* surface reaction SiH2Cl2* → SiH2Cl* + Cl* over NiSi(111) (Ni/Si termination) at an iPr-amd coverage of 1.3 per nm², 1.54 nm² cell, iPr-amd: N,N'-diisopropylacetamidinate: rev-vdW-DF2 d_TS(Cl-Si), breaking bond 2.26 angstrom, absolute value of the transition-state imaginary frequency, frozen slab 90 1/cm, Bader charge on the adsorbate in the transition state (net) -0.39 e, E_ZPE(TS) − E_ZPE(IS) -0.05 eV